formula, system, method, remark, "ΔE_seg,FS from substitutional bulk Mo, minimum-energy site on either fracture surface, negative if bound [eV]"
Si-doped Σ9 (114)[1-10] symmetric tilt grain boundary in bcc Mo, one solute atom per 0.84 nm², r²SCAN, not checked against measurements, -1.79